tetragonal Be6SiP2S in No. 115 was studied in HSE06, where its calculated band-gap energy equals 0.8 eV. Within r2SCAN+U, Mn3SiO8 in Pmc21 is found to have a magnetic moment of 0.0 μ_B/atom. orthorhombic Sr2FeAuS4 in No. 25 was studied in r2SCAN, where its density ρ equals 4.48 g cm⁻³, its energy above the convex hull of competing phases equals 49 meV/atom and its cohesive energy equals 4.32 eV/atom. Within r2SCAN, the (100) surface of W3MnCo4B4 in Pm is found to have an E_surf of 3.4 J m⁻². InCrO3 in R-3 was studied in r2SCAN+U, where its cell volume per atom equals 11 A^3/atom. tetragonal MgZn2BeTe4 in No. 82 (light: 450, lifetime: 1, gap: HSE06, bands: semilocal) was studied in HSE06, with r2SCAN's spin-orbit correction, where its calculated bandgap of the PV cell absorber equals 2.51 eV. Within r2SCAN, hexagonal VCr4Sb5 in No. 194 is found to have a formation energy of -0.2 eV/atom. monoclinic GaHf2O4 in No. 7 was studied in r2SCAN, where its cell volume per atom equals 13 A^3/atom.